Simulation summary

1. Ba3ZnO (Pm-3m): MACE-MPA-0 (machine-learned potential) longitudinal wave velocity of the polycrystalline aggregate 3.084 km/s, speed of sound (shear waves, polycrystal) 1.756 km/s, Debye temperature (elastic) 180.5 K
2. cubic AgAsCa<sub>2</sub> (Fm-3m): BEEF-vdW longitudinal wave velocity of the polycrystalline aggregate 4.091 km/s, speed of sound (shear waves, polycrystal) 2.366 km/s, Debye temperature (elastic) 266.8 K
3. Eu2Pd3 (Immm): DFT-PBEsol longitudinal wave velocity of the polycrystalline aggregate 3.537 km/s, speed of sound (shear waves, polycrystal) 1.673 km/s, Debye temperature (elastic) 202.4 K
4. rhombohedral ordered Al<sub>0.25</sub>Ga<sub>0.75</sub>Sb<sub>0.75</sub>P<sub>0.25</sub> (R3m): DFT-PBEsol longitudinal wave velocity of the polycrystalline aggregate 4.536 km/s, speed of sound (shear waves, polycrystal) 2.589 km/s, Debye temperature (elastic) 287.9 K
5. monoclinic Mg<sub>2</sub>N<sub>6</sub>SrZr<sub>3</sub> (C2/m): DFT-r2SCAN longitudinal wave velocity of the polycrystalline aggregate 7.805 km/s, speed of sound (shear waves, polycrystal) 4.612 km/s, Debye temperature (elastic) 651.3 K
6. cubic Fe<sub>3</sub>V (Pm-3m): SevenNet-0 (machine-learned potential) longitudinal wave velocity of the polycrystalline aggregate 5.377 km/s, speed of sound (shear waves, polycrystal) 2.577 km/s, Debye temperature (elastic) 386.2 K
7. cubic HgPd<sub>7</sub> (Fm-3m): GFN1-xTB (tight binding) longitudinal wave velocity of the polycrystalline aggregate 3.444 km/s, speed of sound (shear waves, polycrystal) 1.204 km/s, Debye temperature (elastic) 162.5 K
8. Ta6Cr2FeCo3 (Immm): DFT-PBEsol longitudinal wave velocity of the polycrystalline aggregate 4.944 km/s, speed of sound (shear waves, polycrystal) 2.381 km/s, Debye temperature (elastic) 330.2 K
9. tetragonal MnNb<sub>10</sub>Re (I4/mmm): DFT-PBEsol longitudinal wave velocity of the polycrystalline aggregate 5.391 km/s, speed of sound (shear waves, polycrystal) 2.474 km/s, Debye temperature (elastic) 325.1 K
10. cubic GeRhV (F-43m): PET-OMat-S (machine-learned potential) longitudinal wave velocity of the polycrystalline aggregate 5.707 km/s, speed of sound (shear waves, polycrystal) 2.866 km/s, Debye temperature (elastic) 378.2 K
11. cubic Au<sub>7</sub>Sn (Fm-3m): PET-MAD-S 1.6 (machine-learned potential) longitudinal wave velocity of the polycrystalline aggregate 2.795 km/s, speed of sound (shear waves, polycrystal) 0.921 km/s, Debye temperature (elastic) 118.2 K
12. orthorhombic Al<sub>2</sub>BGa<sub>2</sub>N<sub>5</sub> (Imm2): DFT-PBEsol longitudinal wave velocity of the polycrystalline aggregate 9.074 km/s, speed of sound (shear waves, polycrystal) 5.154 km/s, Debye temperature (elastic) 797.0 K
13. cubic AlNiP (F-43m): MACE-MPA-0 (machine-learned potential) longitudinal wave velocity of the polycrystalline aggregate 5.991 km/s, speed of sound (shear waves, polycrystal) 2.353 km/s, Debye temperature (elastic) 331.4 K
14. cubic CHfN<sub>3</sub>Ta<sub>3</sub> (Pm-3m): PET-OMAD-S (machine-learned potential) longitudinal wave velocity of the polycrystalline aggregate 5.824 km/s, speed of sound (shear waves, polycrystal) 3.185 km/s, Debye temperature (elastic) 478.9 K
15. AgCuSb (F-43m): PET-OMat-S (machine-learned potential) longitudinal wave velocity of the polycrystalline aggregate 3.538 km/s, speed of sound (shear waves, polycrystal) 1.668 km/s, Debye temperature (elastic) 206.0 K
16. YZn2AlSi (Imm2): DFT-PBEsol longitudinal wave velocity of the polycrystalline aggregate 5.409 km/s, speed of sound (shear waves, polycrystal) 2.939 km/s, Debye temperature (elastic) 378.3 K